First-principles data

(100)-oriented In4AlPAs4 surface [I-4m2], 4.2 Å slab; HSE06 hybrid DFT; surface energy: 0.49 J/m²